Crystal; Symmetry; System; Functional; Remark; Result
In₄K; I4/mmm; (100) surface plane, 9.9 Å film; LDA; -; electronic DOS in a window of about ±0.2 eV centered on the Fermi energy 0.538 states/eV per atom
HfSi₄Zr; Pmma; (100) surface plane, 3.7 Å film; GGA-PBE; -; electronic DOS in a window of about ±0.2 eV centered on the Fermi energy 0.595 states/eV per atom
CuO₂Sn; P4mm; freestanding sheet, 1 layer; vdW-DF2; doubtful; electronic DOS in a window of about ±0.2 eV centered on the Fermi energy 0.237 states/eV per atom
Ni; -; (11-20)-oriented film, about 8 Å thick, with Co for the outermost Ni; LDA; -; "electronic DOS in a window of about ±0.2 eV centered on the Fermi energy 1.679 states/eV per atom; spin polarization near the Fermi level -79.63 %; maximum site-projected spin moment 1.868 μ_B"